First-principles data

formula & symmetry & case & theory & mean separation of the defect's carbon atom from 2 neighbouring silicon atoms [angstrom] \\
\hline
α-quartz SiO2 & P3221 & carbon-for-oxygen substitution, q = -1, point group C1 & HSE06 at r2SCAN's lattice & 1.744 \\